Calculated properties

Task: estimate the MACE-MPA-0 (machine-learned potential) result for Zn₅MgS₄Se₂ (space group No. 156) (ε_biax = +2% in the (0001) plane).
Answer: average volume per atom 22.5 A^3/atom

Task: estimate the PET-OMAD-S (machine-learned potential) result for TlRhTiMg (space group No. 216).
Answer: average volume per atom 16.7 A^3/atom